{"compound": "dissociation of adsorbed SiH2I2 into SiH2I* and I* on the Co/Si-terminated (100) surface of CoSi at an I precoverage of 5.1 nm⁻²", "system": "1.17 nm² surface supercell", "method": "r2SCAN+rVV10//rev-vdW-DF2", "remark": "the same calculation in rev-vdW-DF2 missed its lab check on clean surfaces' barriers; the layer rearranges into a higher form than its reference, and a lower one may exist; the search may have missed a lower arrangement of the layer; only an estimate, as no saddle converged; the slab's lower magnetic state isn't used", "transition-state energy relative to the separately adsorbed products [eV]": 0.50}
{"compound": "reaction SiH2I2* → SiH2I* + I* on Si-terminated PtSi(011) (axes b < a < c) precovered with 3.8 CH3 per nm²", "system": "1.58 nm² surface supercell", "method": "RPBE//rev-vdW-DF2", "transition-state energy relative to the separately adsorbed products [eV]": 1.88, "transition-state energy referenced to the vapour-phase reactant [eV]": 0.70}
{"compound": "dissociation of SiF4* into SiF3* and F* on the Si-terminated Mo3Si(110) surface precovered with 14.8 Si atoms/nm²", "system": "1.35 nm² surface supercell", "method": "rev-vdW-DF2", "remark": "this method missed its lab check on clean surfaces' barriers; the surface itself rearranges; the layer rearranges into a higher form than its reference, and a lower one may exist; an adsorbed state may be short-lived; the layer has a lower arrangement that the search missed", "transition-state energy relative to the separately adsorbed products [eV]": 1.52}
{"compound": "the reaction AlH(CH3)2* → AlH(CH3)* + CH3* on Al/Sc-terminated Al3Sc(111) precovered with 5.2 I per nm²", "system": "1.16 nm² cell", "method": "rev-vdW-DF2", "remark": "this method missed its lab check on clean surfaces' barriers; only an estimate, as no saddle converged", "transition-state energy relative to the separately adsorbed products [eV]": 0.86, "transition-state energy referenced to the vapour-phase reactant [eV]": -0.34}
{"compound": "SiH2I2* ⟶ SiH2I* + I* on a 8.9 nm⁻² Cl-precovered, Si-terminated IrSi(011) surface (b < a < c)", "system": "1.57 nm² surface supercell", "method": "RPBE//rev-vdW-DF2", "remark": "DFT didn't follow the whole path", "transition-state energy relative to the separately adsorbed products [eV]": 1.59}
{"compound": "dissociation of adsorbed Si3H8 into adsorbed SiH3SiH2 and SiH3 on the Ni/Si-terminated NiSi(111) surface bearing 1.9 acetylacetonate (acac) per nm²", "system": "1.54 nm² cell, acac: acetylacetonate", "method": "RPBE//rev-vdW-DF2", "remark": "the surface itself rearranges; only an estimate, as no saddle converged", "transition-state energy relative to the separately adsorbed products [eV]": 2.49, "transition-state energy referenced to the vapour-phase reactant [eV]": 2.06}
{"compound": "bond cleavage in N2O* yielding NO* and N* on the (111) facet of Ir after preadsorption of 1.9 C5H4Et per nm²", "system": "1.61 nm² surface supercell", "method": "r2SCAN+rVV10//rev-vdW-DF2", "remark": "the same calculation in rev-vdW-DF2 missed its lab check on clean surfaces' barriers; the layer rearranges into a lower form than its reference", "transition-state energy relative to the separately adsorbed products [eV]": 1.79}
{"compound": "reaction SiH4* → SiH3* + H* on Si-terminated CoSi2(111) precovered with 2.7 (Cp) per nm²", "system": "1.49 nm² surface supercell", "method": "RPBE//rev-vdW-DF2", "remark": "the barrier may be too high, as the path starts above the reactants' lowest state; the layer rearranges into a higher form than its reference, and a lower one may exist; the search may have missed a lower arrangement of the layer; the saddle is mainly another motion than the bond's breaking", "transition-state energy relative to the separately adsorbed products [eV]": 1.09, "transition-state energy referenced to the vapour-phase reactant [eV]": 0.76}
{"compound": "surface reaction CH3OH_ads → CH2OH_ads + H_ads on Rh(111) with 11.9 × 10¹⁴ cm⁻² of preadsorbed F", "system": "1.01 nm² surface supercell", "method": "optB88-vdW//rev-vdW-DF2", "remark": "the same calculation in rev-vdW-DF2 missed its lab check on clean surfaces' barriers; includes a transfer of charge that depends on the cell, and is probably overstated; the barrier may be too high, as the path starts above the reactants' lowest state; only an estimate, as no saddle converged", "transition-state energy relative to the separately adsorbed products [eV]": 1.23}
{"compound": "reaction H2* → 2 H* on Al-terminated Al3Ta(110) precovered with 6.5 I per nm²", "system": "1.4 nm² surface supercell", "method": "RPBE//rev-vdW-DF2", "remark": "the surface itself rearranges; the layer rearranges into a lower form than its reference; the layer has a lower arrangement that the search missed; the layer rearranges into a higher form than its reference, and a lower one may exist; the saddle is mainly another motion than the bond's breaking", "transition-state energy relative to the separately adsorbed products [eV]": 0.95}
{"compound": "adsorbed Al(CH3)3 splitting into adsorbed Al(CH3)2 and adsorbed CH3 on the Al-terminated (100) facet of RuAl, precovered with 6.5 CH3 nm⁻²", "system": "1.07 nm² surface supercell", "method": "RPBE//rev-vdW-DF2", "remark": "the layer rearranges into a higher form than its reference, and a lower one may exist; an adsorbed state may be short-lived; only an estimate, as no saddle converged", "transition-state energy relative to the separately adsorbed products [eV]": 0.66}
{"compound": "N2O* → NO* + N* on Mo(110) precovered with 2.9 (CH3)3CN/nm²", "system": "1.75 nm² surface supercell", "method": "RPBE//rev-vdW-DF2", "transition-state energy relative to the separately adsorbed products [eV]": 2.35, "transition-state energy referenced to the vapour-phase reactant [eV]": -1.21}
{"compound": "SiCl4* → SiCl3* + Cl* on δ-Ni2Si(100) (b < a < c), Ni-terminated, 13.4 Si nm⁻² precoverage", "system": "1.05 nm² surface supercell", "method": "r2SCAN+rVV10//rev-vdW-DF2", "remark": "the same calculation in rev-vdW-DF2 missed its lab check on clean surfaces' barriers; the surface itself rearranges; the saddle is mainly another motion than the bond's breaking", "transition-state energy relative to the separately adsorbed products [eV]": 2.54}
{"compound": "the reaction Si3H8* → SiH3SiHSiH3* + H* on Si-terminated tetragonal MoSi2(112) precovered with 3.6 (Cp) per nm²", "system": "1.65 nm² cell", "method": "optB88-vdW//rev-vdW-DF2", "remark": "the same calculation in rev-vdW-DF2 missed its lab check on clean surfaces' barriers; the layer rearranges into a higher form than its reference, and a lower one may exist; the barrier may be too high, as the path starts above the reactants' lowest state; the search may have missed a lower arrangement of the layer", "transition-state energy relative to the separately adsorbed products [eV]": 1.07}
{"compound": "dissociation of adsorbed SiH2I2 into SiH2I* and I* on Si-terminated TiSi2(111) (C54 structure) bearing 5.9 I atoms per nm²", "system": "1.36 nm² surface supercell", "method": "rev-vdW-DF2", "remark": "this method missed its lab check on clean surfaces' barriers; the surface itself rearranges; the layer has a lower arrangement that the search missed", "transition-state energy relative to the separately adsorbed products [eV]": 1.33}
{"compound": "elementary step Si2H6(ads) → SiH3SiH2(ads) + H(ads) on CsCl-structured RuSi(110) terminated by both Ru and Si, at a trimethylenemethane precoverage of 2.1 nm⁻²", "system": "0.97 nm² cell, tmm: trimethylenemethane", "method": "r2SCAN+rVV10//rev-vdW-DF2", "remark": "the same calculation in rev-vdW-DF2 missed its lab check on clean surfaces' barriers; a bond is so stretched that an adsorbate may be little more than its pieces", "transition-state energy relative to the separately adsorbed products [eV]": 0.70}